Calculated properties

Calculations on HfTi2Fe6Sn3 [Immm] with HISS yield a mixing energy relative to TiFe2Sn and HfFe2Sn in the Fm-3m structure of 10.91 meV atom⁻¹.